DFT results

CuNi3 [Pm-3m]
functional: PW91
remark: doubtful: it includes the strain energy of another functional's geometry
energy of mixing from Cu and Ni in the Fm-3m structure: 35.56 meV/atom